DFT results

Crystal & Symmetry & System & measured & Method & Remark & Result \\
\hline
VTaO$_{4}$ (vanadium tantalum oxide) & I4$_{1}$md, No. 109 & - & - & LC-ωPBE & - & calculated widest gap in the density of states around E$_{F}$ 8.558 eV; calculated gap between the highest occupied and lowest unoccupied levels 8.558 eV; maximum spin magnetic moment on a single atom 1.649 Bohr magnetons \\
Ba3NiO4 & R-3c & B substituting for Ni, 1 in 4 & - & DFT (PBEsol) & doubtful: the run may have ended in a false, metastable or unconverged electronic or spin state & calculated widest gap in the density of states around E$_{F}$ 0.858 eV; calculated gap between the highest occupied and lowest unoccupied levels 0.000 eV \\
Ba$_{3}$Hf$_{2}$O$_{7}$ (barium hafnium oxide) & I4/mmm, No. 139 & point defect $\mathrm{Sr_{Ba}}$ (9-fold site), 1 in 6 & - & HSE06 hybrid DFT & - & calculated widest gap in the density of states around E$_{F}$ 5.150 eV; calculated gap between the highest occupied and lowest unoccupied levels 5.150 eV \\
wurtzite-stannite Ag$_{2}$ZnSiS$_{4}$ & - & point defect $\mathrm{Ga_{Si}}$, 1 in 4 & undoped Ag2ZnSiS4 (Pc): optical gap 3.28 eV & r2SCAN+D3(BJ)-ATM & - & calculated widest gap in the density of states around E$_{F}$ 1.901 eV; calculated gap between the highest occupied and lowest unoccupied levels 0.000 eV \\
caesium diuranate & C2/m, No. 12 & point defect $\mathrm{V_{O}}^{0}$ (4-fold site), 33-atom cell & - & RS-DDH & doubtful & calculated widest gap in the density of states around E$_{F}$ 2.244 eV; calculated gap between the highest occupied and lowest unoccupied levels 1.309 eV; net spin magnetic moment per cell 2 Bohr magnetons \\
NaLaC2O6 & Pmc21 & Lu substituting for La, 1 in 4 & - & r2SCAN meta-GGA & - & calculated widest gap in the density of states around E$_{F}$ 4.731 eV; calculated gap between the highest occupied and lowest unoccupied levels 4.731 eV \\
magnesium manganese(III) oxide & Fddd, No. 70 & - & - & HSE06 hybrid DFT & - & calculated widest gap in the density of states around E$_{F}$ 3.327 eV; calculated gap between the highest occupied and lowest unoccupied levels 3.327 eV; maximum spin magnetic moment on a single atom 3.478 Bohr magnetons \\
La$_{2}$GaN$_{3}$ (lanthanum gallium nitride) & C2/c, No. 15 & point defect $\mathrm{Ge_{Ga}}$, 1 in 4 & - & HSE06 hybrid DFT & - & calculated widest gap in the density of states around E$_{F}$ 2.016 eV; calculated gap between the highest occupied and lowest unoccupied levels 0.000 eV \\